{"compound": "a-ZrO2/a-Al2O3 stack", "system": "O atom (bonded to 4 Zr at 2.08 to 2.73 Å; 1.8 Å into the amorphous ZrO2 from the interface) in a stack", "method": "PBEsol ΔSCF on HSE06 geometries", "remark": "atoms' shifts narrowly missed their lab check; one small model of the interface", "oxygen 1s binding energy minus its average over the interior of the amorphous ZrO2 layer [eV]": -0.52, "O 1s XPS shift (initial-state part, referenced to the average peak position inside the amorphous ZrO2 film) [eV]": -0.45, "final-state contribution to the O 1s core-level shift relative to the mean line inside the amorphous ZrO2 [eV]": -0.07}
{"compound": "amorphous-phase InGaZnO4", "system": "O atom (neighbours Zn at 2.01 Å (which has 5 O), In at 2.08 Å (5 O), In at 2.16 Å (5 O), Ga at 2.16 Å (4 O); 2.57 Å from the defect) at an O vacancy holding one H (charge +1; as H on metal; the missing O was bonded to 1 In, 2 Ga and 1 Zn; nearest metals Ga at 1.9 Å, Zn at 2.1 Å, In at 2.3 Å, Ga at 2.5 Å and Ga at 2.9 Å)", "method": "HSE06 ΔSCF on r2SCAN geometries", "remark": "not checked against measurements; a learned potential made the glass; without the cell's charged background, about 0.2 eV higher per unit of positive charge", "EB(O 1s) − ⟨EB(O 1s, defect-free film)⟩ [eV]": -0.12}
{"compound": "(0001) face of ruthenium with 25% of its hcp hollows filled by oxygen in a 2×2 superstructure", "system": "O atom (bonded to C, and to Ru of the surface) of intact adsorbed CF3COOH, coverage 0.99 × 10¹⁴ cm⁻²", "method": "PBEsol ΔSCF on r2SCAN+rVV10 geometries", "remark": "not checked against measurements", "O 1s CLS vs. C-bonded O in gas-phase CF3COOH (WF of the adsorbate-free surface added) [eV]": -1.85}
{"compound": "amorphous In-Ga-Zn-O (In:Ga:Zn = 1:3:6)", "system": "O atom (of those within 4 Å) whose 1s level changes most at an O vacancy holding one H (charge +1)", "method": "LAK ΔSCF on r2SCAN geometries", "remark": "not checked against measurements; a learned potential made the glass; without the cell's charged background, about 0.2 eV higher per unit of positive charge; some sites include a lasting rearrangement of the glass", "O 1s BE shift vs. the defect-free film's O mean (average of 12 sites) [eV]": 0.18, "XPS binding-energy shift of O 1s from the oxygen average in the defect-free film (lowest value among 12 sites) [eV]": -0.55, "maximum ΔEB(O 1s) over 12 sites, referenced to the mean for O in the defect-free film [eV]": 0.86}
{"compound": "amorphous indium gallium oxide with an atomic In:Ga ratio of 1:1", "system": "O atom (neighbours Ga at 1.89 Å (which has 5 O), Ga at 1.92 Å (4 O), In at 2.26 Å (6 O), In at 2.26 Å (5 O)), pristine, quenched model 4", "method": "r2SCAN ΔSCF", "remark": "not checked against measurements; a learned potential made the glass", "EB(O 1s) − ⟨EB(O 1s, defect-free film)⟩ [eV]": 0.80}
{"compound": "CH3-terminated α-cristobalite SiO2(101) (4.9 Si-CH3/nm²)", "system": "O atom (in O3; bonded to O, and to Si of the surface) of reacted O3 (turned into CH3O3 (with CH3 from the slab, on Si)), coverage 0.61 × 10¹⁴ cm⁻²", "method": "HSE06 ΔSCF on r2SCAN+rVV10 geometries", "remark": "not checked against measurements; other products may be lower; less sure, as electrons probably drifted into a level that the hole pulls down", "O 1s XPS chemical shift referenced to the O-bonded O atom of gas-phase O3 [eV]": -3.74}
{"compound": "m-HfO2(001) between two Ti3AlC(001) contacts", "system": "O atom (bonded to 2 Hf at 2.00 to 2.03 Å and 1 Ti at 2.15 Å; 2.9 Å from the defect's centre; 2.1 Å into the monoclinic HfO2(001) from the electrode's outer plane) at interstitial N (0.4 Å outside the electrode's outer plane) in a stack", "method": "r2SCAN ΔSCF", "remark": "atoms' shifts narrowly missed their lab check; one small model of the interface; the stack's own moments are left out; the shift's zero is unsure by a few tenths of an eV", "O 1s binding energy shift referenced to the average in defect-free monoclinic HfO2(001) at 3–5.5 Å from the metal [eV]": -0.86}
{"compound": "pristine monoclinic ZrO2(-111)", "system": "O atom (bonded to C, and to Zr of the surface; O-C 1.27 Å, O-surface Zr 2.20 Å) of intact adsorbed Mo(CO)6, coverage 0.75 × 10¹⁴ cm⁻²", "method": "PBEsol ΔSCF on r2SCAN+rVV10 geometries", "remark": "not checked against measurements", "core-level O 1s binding-energy shift (relative to O bonded to C in gaseous hexacarbonylmolybdenum) [eV]": -3.51}
{"compound": "bare, unpassivated (001) surface of the C54 polymorph of TiSi2", "system": "O atom (bonded to O, and to Ti of the surface) of intact adsorbed O2, coverage 0.64 × 10¹⁴ cm⁻²", "method": "r2SCAN ΔSCF on r2SCAN+rVV10 geometries", "remark": "not checked against measurements; the thin slab distorts; the surface is metastable, as it has a lower form; at best metastable, as a reacted form is lower", "XPS chemical shift of O 1s vs. O bonded to 2 H in H2O(g) (adsorbate-free surface work function added) [eV]": -4.96, "O 1s BE shift due to initial-state effects, relative to O with bonds to 2 H in H2O vapor, with the adsorbate-free surface's WF added [eV]": 0.89, "O 1s binding-energy shift due to final-state effects, relative to oxygen bonded to 2 hydrogen atoms in gaseous H2O, after adding the work function of the surface without adsorbates [eV]": -5.85}
{"compound": "amorphous In-Ga-Zn-O (In:Ga:Zn = 3:2:1)", "system": "O atom (neighbours Ga at 1.84 Å (which has 4 O), Zn at 2.14 Å (6 O), In at 2.27 Å (5 O), In at 2.31 Å (6 O); 3.29 Å from the defect) at an O vacancy (charge +2; the missing O was bonded to 2 In, 1 Ga and 1 Zn; nearest metals Zn at 2.5 Å, In at 2.8 Å, Ga at 2.8 Å, In at 3.3 Å and In at 3.5 Å)", "method": "r2SCAN ΔSCF", "remark": "not checked against measurements; a learned potential made the glass; includes a lasting rearrangement of the glass; without the cell's charged background, about 0.2 eV higher per unit of positive charge", "EB(O 1s) − ⟨EB(O 1s, defect-free film)⟩ [eV]": 0.22}
{"compound": "bare RuAl(110)", "system": "O atom (in C5CrO5; bonded to C and Cr) of reacted Cr(CO)6 (split into C5CrO5 (on Al and Ru) and CO (on Al and Ru)), coverage 1.00 per nm²", "method": "PBEsol ΔSCF on r2SCAN+rVV10 geometries", "remark": "not checked against measurements; other products may be lower", "O 1s CLS vs. C-bonded O in gas-phase Cr(CO)6 (WF of the adsorbate-free surface added) [eV]": -3.97}
{"compound": "amorphous In-Ga-Zn-O (In:Ga:Zn = 5:1:6)", "system": "O atom (of those within 4 Å) whose 1s level changes most at an O vacancy (charge +2)", "method": "LAK ΔSCF on r2SCAN geometries", "remark": "not checked against measurements; a learned potential made the glass; without the cell's charged background, about 0.2 eV higher per unit of positive charge; some sites aren't minima in HSE06; some sites include a lasting rearrangement of the glass", "O 1s BE shift vs. the defect-free film's O mean (average of 16 sites) [eV]": 0.28, "XPS binding-energy shift of O 1s from the oxygen average in the defect-free film (lowest value among 16 sites) [eV]": -0.91, "maximum ΔEB(O 1s) over 16 sites, referenced to the mean for O in the defect-free film [eV]": 1.35}
{"compound": "amorphous In-Ga-Zn-O (In:Ga:Zn = 2:3:1)", "system": "O atom (neighbours Ga at 1.84 Å (which has 4 O), Zn at 1.92 Å (4 O), Zn at 1.98 Å (4 O); 2.78 Å from the defect) at interstitial H (charge -1; as H on metal; nearest metals Zn at 1.6 Å, Ga at 2.6 Å, Ga at 2.7 Å, Ga at 3.1 Å and Ga at 3.1 Å)", "method": "HSE06 ΔSCF on r2SCAN geometries", "remark": "not checked against measurements; a learned potential made the glass; usually not the lowest form at this charge; without the cell's charged background, about 0.2 eV higher per unit of positive charge", "EB(O 1s) − ⟨EB(O 1s, defect-free film)⟩ [eV]": -0.08}
{"compound": "amorphous In-Ga-Zn-O (In:Ga:Zn = 1:3:2)", "system": "O atom (neighbours Ga at 1.80 Å (which has 4 O), Ga at 1.82 Å (3 O), In at 2.16 Å (6 O); 2.61 Å from the defect) at an O vacancy holding one H (charge +1; as H on metal; the missing O was bonded to 1 In and 2 Ga; nearest metals Ga at 1.9 Å, Ga at 1.9 Å, In at 2.7 Å, Zn at 3.4 Å and In at 3.5 Å)", "method": "HSE06 ΔSCF on r2SCAN geometries", "remark": "not checked against measurements; a learned potential made the glass; without the cell's charged background, about 0.2 eV higher per unit of positive charge", "EB(O 1s) − ⟨EB(O 1s, defect-free film)⟩ [eV]": 0.32}
{"compound": "Mo(110)-(2×1) with 0.5 ML of O in threefold hollow sites", "system": "O atom (in O4Ru; bonded to Ru, and to 3 Mo of the surface; one of 2 alike) of reacted RuO4 (split into O3Ru (on Mo) and O (on Mo)), coverage 0.89 × 10¹⁴ cm⁻²", "method": "RPBE ΔSCF on r2SCAN+rVV10 geometries", "remark": "not checked against measurements; other products may be lower", "O 1s CLS vs. Ru-bonded O in gas-phase RuO4 (WF of the adsorbate-free surface added) [eV]": -4.02}
{"compound": "amorphous HfO2 sandwiched between TiN(001) electrodes", "system": "O atom (bonded to 2 Hf at 2.00 Å and 1 Ti at 2.04 Å; 2.9 Å from the defect's centre; 2.0 Å into the amorphous HfO2 from the electrode's outer plane) at O on N's site (in the electrode's outer plane) in a stack", "method": "PBEsol ΔSCF on r2SCAN geometries", "remark": "atoms' shifts narrowly missed their lab check; one small model of the interface; the stack has a lower, rebuilt form; the shift's zero is unsure by a few tenths of an eV", "O 1s core-level shift (CLS) referenced to the average binding energy 3 to 5.5 Å from the metal in amorphous HfO2 with the defect absent [eV]": -0.36, "O 1s core-level shift in the initial-state approximation, referenced to the average over sites 3–5.5 Å from the metal in defect-free a-HfO2 [eV]": -0.24, "final-state component of the O 1s CLS vs. the mean line in defect-free a-HfO2 at 3–5.5 Å from the metal [eV]": -0.12}